Calculated properties

* MgInF3 (space group Pm-3m, no. 221): derived from HSE06 and from an estimate of the branch point (r²SCAN+rVV10) shifted branch-point energy relative to the valence band maximum 1.390 eV